First-principles data

* methylated silica glass (SiCOH) with three Si atoms for every two methyl groups (simulation cell Si27C18O45H54), reaction Si-O + HCl → Si-Cl + H-O of one molecule with one Si-O bond, product structure, for one Si–O bond (1.65 Å, Si–O–Si angle 127°) chosen for a low-lying TS, with 3 O and 1 C around the attacked Si and 2 Si around the leaving O: r2SCAN+rVV10 (remark: the glass is a bond-switching model) net Bader charge of the silicon atom under attack 3.08 e, AIM charge on the departing oxygen atom -1.46 e, atoms-in-molecules (AIM) net charge of the molecule's chlorine -0.77 e, transferred-H Bader charge 0.63 e
* dissociation of adsorbed CH3C(CH)CH2 into adsorbed CH3C(CH)CH and H on W(110): harmonic transition-state theory on RPBE//rev-vdW-DF2 log10 k_f(200 °C) in s⁻¹ 10.9, log10 k_f(300 °C) in s⁻¹ 11.4, log10 k_f(400 °C) in s⁻¹ 11.8, log10 of the reverse rate constant in s⁻¹ at 300 °C, per site at unit coverages 5.6
* α-alumina, O vacancy (V(O)), total magnetization (μB): 0 for q = 0, 1 for q = -1: r2SCAN (remark: one charge is never the lowest (negative U)) total mass-weighted distortion ΔQ (0/-1) 3.06 amu^½ Å, peak atomic displacement for the 0/-1 charge-state pair 0.46 Å
* trimethylsilylated α-cristobalite SiO2(101) (2.4 OSiMe3/nm², 2.4 OH/nm²), band of the Si-O stretch of OH bonded to Si (mixed with the motion of the slab's own bonds; 4 modes per cell), supercell cross-section 1.6 nm²: rev-vdW-DF2 (remark: such values missed their lab check in r2SCAN+rVV10; one of several forms of this termination) intensity-weighted mean harmonic frequency 930 1/cm
* freestanding (011)-oriented ZrO2 thin film 8 cation layers thick, cut from the ferroelectric orthorhombic Pca2_1 phase, slab at -1.5% equibiaxial strain, polar axis along [001], coverage of 1 OH⁻ (positive face) and 1 H⁺ (negative face) per 37 Å²: r2SCAN+rVV10 (remark: not checked against measurements) relaxation of the metal-layer spacing d_7,8 compared with the bulk crystal (first layer on the positive side of the polarization) -8.3 %
* CH2CNC* → CH2C* + CN* on Al-terminated RuAl(100): harmonic transition-state theory on optB88-vdW//rev-vdW-DF2 (remark: the same calculation in rev-vdW-DF2 missed its lab check on barriers) log10 k_f(200 °C) in s⁻¹ -0.7, log10 k_f(300 °C) in s⁻¹ 1.4, log10 k_f(400 °C) in s⁻¹ 3.0, log10 of the reverse rate constant in s⁻¹ at 300 °C, per site at unit coverages -1.5
* the reaction Mo(acac)3(g) + 7/3 BH3(g) → Mo(s) + 7/3 BH2OC(CH3)(CHC(CH3)(O))(g) + 4/3 C2H4(g) + 2/3 CO2(g) + 5/6 H2(g), acac: acetylacetonate: ωB97M-V with measured sublimation enthalpies (remark: this method missed its lab check) Δ_rH(298 K) -3.10 eV
* the gas-phase dissociative electron attachment e⁻ + Si(SiH3)F → Si(SiH3)⁻ + F: PBE0-D3(BJ)//ωB97X-D3(BJ) (remark: not checked against measurements) thermochemical threshold at 0 K 3.93 eV
* SiC (P63mc), double Shockley stacking fault (6,2) on (0001), 4H polytype, Zhdanov numbers counted towards the Si face, under 2% compressive biaxial strain in the plane: HSE06 on r2SCAN geometries (remark: not checked against measurements) fault energy per unit area 28.6 mJ/m²
* amorphous mixed oxide of indium, gallium and zinc in the atomic proportions 2:2:1, O atom (bonded to 2 Ga and 1 Zn; 2.95 Å from the defect) at interstitial H (charge +1; as a hydroxyl; nearest metals Ga at 2.3 Å, Ga at 2.3 Å, Zn at 2.4 Å, Zn at 2.5 Å and In at 2.6 Å): HSE06 on r2SCAN geometries (remark: such values missed their lab check; a learned potential made the glass; includes a lasting rearrangement of the glass) C_Q(¹⁷O) 6.78 MHz
* dissociation of adsorbed PF2O into adsorbed PF2 and O on Rh(111): RPBE//rev-vdW-DF2 (remark: not checked against measurements) ΔE_rxn (species adsorbed separately) 0.36 eV
* single gas-phase pair of neutral Kr and Ba atoms, spin-polarized (unrestricted), lowest state found: scalar-relativistic ωB97M-V (remark: unlike r2SCAN's) net unpaired electron count at an internuclear distance of 1.3 Å 2, net unpaired electron count at an internuclear distance of 1.6 Å 0.00
* gaseous ZnCl(dmp)⁻, doublet, anion of: chloro(3-dimethylaminopropyl)zinc: ωB97X-D3(BJ) (remark: the ion is at best metastable) ZPE 4.578 eV
* lead interstitial in amorphous Al2O3, q = +3, E_F = E_g/2 above the VBM, average of the lowest-energy sites of all cells: DD-PBE0 on r2SCAN geometries (remark: not checked against measurements; a learned potential made the glass; charge or spin leaves the guest in some cells; the glass settled further in some cells) solution energy relative to a free Pb atom 0.81 eV
* GaP (gallium phosphide), Ga interstitial (Ga(i)), net charge +1 e: r2SCAN q_Bader(Ga) for one atom 0.0 Å from the defect center 0.40 e, average partial charge from Bader analysis of 4 gallium atoms 2.6 Å away from the defect center 0.76 e, average partial charge from Bader analysis of 6 phosphorus atoms 2.8 Å away from the defect center -0.81 e, average partial charge from Bader analysis of 5 gallium atoms 4.5 Å away from the defect center 0.80 e
* amorphous HfO2 with a surface OH density of 6.7 nm⁻², N atom (bonded to 2 C and Zr; one of 2 alike) of intact adsorbed ZrCp(NMe2)3, adsorbate coverage of 0.84 per nm²: PBEsol ΔSCF on r2SCAN+rVV10 geometries (remark: not checked against measurements; one small patch, and a learned potential made the glass; a bond of the surface opens) N 1s binding energy shift with respect to N bound to 2 C and one Zr in gas-phase CpZr(NMe2)3 -0.63 eV
* a-InGaZnO4 cooled at a rate of 270 × 10¹² K/s, Zn atom (bonded to 5 O; to 4 O without the defect; 3.52 Å from the defect) at an O vacancy (charge +2; the missing O was bonded to 1 In, 1 Ga and 1 Zn; nearest metals Zn at 1.7 Å, In at 2.1 Å, Ga at 2.9 Å, Zn at 3.2 Å and Zn at 3.5 Å): LAK on r2SCAN geometries (remark: such values missed their lab check; a learned potential made the glass; includes a lasting rearrangement of the glass) C_Q(⁶⁷Zn) 21.9 MHz
* zircon-type hafnium silicate, N incorporated on the O sublattice (N(O)), charge -1, Cs symmetry, local vibrational mode: the highest of 2, mainly a stretch of Si-N: r2SCAN (remark: its lab check passed, but had no case like this; may lie within the host's longitudinal optical band) isotopic shift Δν in the harmonic approximation (³⁰Si relative to ²⁸Si at a site 1.65 Å from the N of the defect) -5.2 1/cm
* bixbyite indium oxide (Ia-3), In vacancy neighboring Ga incorporated on the In sublattice (V(In)–Ga(In)), charge 0, spin 1/2, on the In site with 6 O at a mean 2.19 Å and the In site with 6 O at a mean 2.19 Å, about C1 symmetry, nucleus: In with 6 O at 2.10 to 2.47 Å, 3.33 Å from the atom with the most spin: PBEsol on HSE06 geometries C_Q(¹¹⁵In) 267 MHz, site spin magnetisation (Voronoi-cell integration) 0.000 electrons
* gas-phase reaction CoH(CO)4 → CoH(CO)3 + CO: PBE0-D3(BJ) d_reactant(Co-C), leaving ligand 1.782 Å, total Wiberg-Mayer bond order to the dissociating ligand 0.69, relaxed force constant of the dissociating bond 285 N/m, net Bader charge on the leaving group in the reactant -0.10 e, D_e to unrelaxed fragments 214 kJ mol⁻¹
* the gas-phase protolysis Ir(EtCp)(chd) + HCl → Ir(chd)Cl + EtCpH, EtCpH: 1-ethylcyclopentadiene, chd: 1,3-cyclohexadiene: PBE0-D3(BJ)//ωB97X-D3(BJ) (remark: the same calculation in ωB97M-V missed its lab check on transition metals' reaction enthalpies) reaction enthalpy ΔH_r (298 K) 103.8 kJ mol⁻¹
* gaseous PhCOOH⁺, doublet, cation of: benzoic acid: ωB97X-D3(BJ) ZPE 3.103 eV
* ZnO (zinc oxide), La incorporated on the Zn sublattice (La(Zn)), charge state +1, free-carrier scattering neglected, defect concentration 1 × 10²⁰ cm⁻³, directionally averaged: HSE06 (partly with r2SCAN force constants) + T-matrix and Boltzmann transport (remark: the same calculation in r2SCAN missed its lab check on dopants that give free carriers; the defect's scattering is probably a little low) κ_L (300 K, defect IFC perturbation only) 33.1 W/(m·K)
* borophosphosilicate glass with three B and two P to 14 Si (modelled as Si28B6P4O75), reaction Si-O + H2O → Si-OH + H-O of one molecule with one Si-O bond, at one 1.65 Å bond picked for a low product, with the attacked Si bonded to 4 O, and the leaving O to 1 P and 1 Si at an angle of 137° to the bond, at the transition state: r2SCAN+rVV10 (remark: the glass is a bond-switching model) net Bader charge of the silicon atom under attack 3.27 e, AIM charge on the departing oxygen atom -1.52 e, atoms-in-molecules (AIM) net charge of the molecule's oxygen -1.42 e, transferred-H Bader charge 0.68 e